{"formula": "potassium calcium zinc telluride K2CaZn2Te4", "sg": "No. 12", "case": "on the lattice of K2CaCd2Te4", "xc": "r2SCAN meta-GGA", "calculated bandgap [eV]": 1.6}
{"formula": "NbS2", "sg": "P63/mmc", "case": "on the lattice of NbSe2", "xc": "rVV10", "density of states within about 0.4 eV of the Fermi energy [states/eV per atom]": 0.682}
{"formula": "potassium lithium zinc selenide KLiZnSe2", "sg": "No. 119", "xc": "SOGGA", "bulk modulus B [GPa]": 29}
{"formula": "H6O2ICl", "sg": "No. 160", "xc": "sX-LDA", "hole effective mass (harmonic mean over directions) [m0]": 2.018, "maximum phonon frequency at Γ (simulation cell) [cm⁻¹]": 3248}
{"formula": "A15 Cr3Ge", "case": "-3% biaxial strain in the (111) plane", "xc": "r2SCAN meta-GGA", "atomic volume [Å3/atom]": 11}
{"formula": "titanium platinum selenide TiPt2Se6", "sg": "No. 164", "case": "at 2 GPa", "xc": "rVV10", "atomic volume [Å3/atom]": 21}
{"formula": "calcium lanthanum gallium silicide CaLaGaSi", "sg": "No. 38", "xc": "SCAN", "remark": "doubtful: it includes the strain energy of another functional's geometry", "E_form [eV per atom]": -0.7}
{"formula": "GeBi2Te4", "sg": "No. 166", "case": "-2.4% uniaxial strain along [1-100]", "xc": "rVV10", "calculated bandgap [eV]": 0.5, "experiment": "unstrained GeBi2Te4 (R-3m): band gap = 0.2 eV (0 K)"}
{"formula": "RbMoTeO6", "sg": "No. 149", "xc": "r2SCAN meta-GGA", "density of states within about 0.2 eV of the Fermi energy [states/eV per atom]": 0.206}
{"formula": "sodium copper fluoride NaCuF2", "sg": "No. 166", "xc": "DFT (PBEsol)", "second-order elastic constant C33 [GPa]": 152.5, "second-order elastic constant C44 [GPa]": 8.96, "ν_VRH": 0.359, "longitudinal sound speed in the polycrystalline material [km s⁻¹]": 3.809, "transverse sound velocity v_t of the polycrystalline aggregate [km s⁻¹]": 1.785, "Debye characteristic temperature from elastic data [K]": 247.4}
{"formula": "CaSnTi2O6", "sg": "Amm2", "xc": "WC", "atomic volume [Å3/atom]": 13}
{"formula": "RbFeIrAs2", "sg": "I-4m2", "xc": "HSE06 hybrid DFT", "calculated bandgap [eV]": 0.0}
{"formula": "Li4SrSb2", "sg": "R-3m", "xc": "HSE06 hybrid DFT", "lowest zone-center optical phonon frequency (negative if imaginary) [cm⁻¹]": 65.50}
{"formula": "Mg3RhGa2", "sg": "Immm", "xc": "DFT (PBEsol)", "lowest zone-center optical phonon frequency (negative if imaginary) [cm⁻¹]": 74.77}
{"formula": "C15 TiCo2", "sg": "No. 227", "case": "+5.4% shear strain between [001] and [110]", "xc": "r2SCAN meta-GGA", "density of states within about 0.2 eV of the Fermi energy [states/eV per atom]": 1.342, "E(ε) − E(0) [meV/atom]": 14.46, "shear stress component [GPa]": 7.188}
{"formula": "cadmium mercury telluride CdHgTe2", "sg": "No. 25", "xc": "DFT (PBEsol)", "E_form [eV per atom]": -0.3}
{"formula": "SrIn2I4", "sg": "C2/m", "case": "at 1 GPa", "xc": "r2SCAN+SOC", "atomic volume [Å3/atom]": 41}
{"formula": "YScCS", "sg": "No. 186", "xc": "mBEEF", "E_form [eV per atom]": -1.5}
{"formula": "Ti-Al-Co compound TiAlCo2", "sg": "No. 123", "xc": "PET-OMat-S (machine-learned potential)", "maximum phonon frequency at Γ (simulation cell) [cm⁻¹]": 353.3, "excess enthalpy over a mechanical mixture of Pm-3m TiCo and Pm-3m AlCo [meV/atom]": -47.86}
{"formula": "Cu-Sn compound Cu4Sn", "sg": "No. 87", "case": "+1.6% biaxial strain in the (001) plane", "xc": "HSE06 hybrid DFT", "calculated bandgap [eV]": 0.0}
{"formula": "barium mercury cadmium arsenide Ba3Hg2Cd2As4", "sg": "No. 164", "xc": "r2SCAN meta-GGA", "E_form [eV per atom]": -0.8}
{"formula": "Pd-Au-Sn compound PdAuSn", "sg": "No. 107", "xc": "AM05", "remark": "doubtful", "Fermi-surface average of v_F [10⁵ m/s]": 9.365}
{"formula": "BaScTe2F", "sg": "P4/mmm", "xc": "r2SCAN meta-GGA", "hole effective mass (harmonic mean over directions) [m0]": 0.320}
{"formula": "BaFeTeO6", "sg": "No. 149", "xc": "DFT (PBEsol)", "magnetic moment [μB per atom]": 0.2}